Task: estimate the PBEsol result for Bh CoPt in P-6m2.
Answer: density ρ 16.06 g/cm^3, mean distance to the closest neighbouring atom 2.616 Å, a 2.681 Å, c lattice constant 4.218 Å and ⟨dNN⟩ (Pt site, 12-fold coordination) 2.649 Å
Experiment gives CoPt (phase not stated) a density of 15.7 g/cm³ (X-ray density).

Task: estimate the r2SCAN result for tetragonal C2 Nb1 Ti1 in P4/mmm, tetragonal.
Answer: density ρ 6.367 g/cm^3 and mean distance to the closest neighbouring atom 2.202 Å

Task: estimate the PBE result for tetragonal Se4 Ti1 Zr1 in P-4m2, tetragonal.
Answer: density ρ 5.482 g/cm^3, mean distance to the closest neighbouring atom 2.641 Å, a 4.562 Å, c lattice constant 6.621 Å and ⟨dNN⟩ (Se site, 2-fold coordination) 2.641 Å

Task: estimate the PBEsol result for cubic Cl6 Cs1 Rb1 Sb1 Tl1 in F-43m, cubic.
Answer: density ρ 3.647 g/cm^3, mean distance to the closest neighbouring atom 2.920 Å, a 11.13 Å and ⟨dNN⟩ (Sb site, 6-fold coordination) 2.626 Å